{"formula": "Mg2SnSe4", "sg": "I-42m", "case": "on the lattice of Mg2GeSe4", "xc": "DFT-r2SCAN", "mean nearest-neighbour (NN) spacing [Å]": 2.538, "mean distance between the tin site and the 4 closest atoms [Å]": 2.527}